First-principles data

Crystal & Space group & Functional & Net magnetic moment [μB per atom] \\
\hline
EuCaSrO₃ & C2/c, no. 15 & r²SCAN & 1.17 \\
Al₃Cu₅La & Cmcm, no. 63 & r²SCAN & 0.00 \\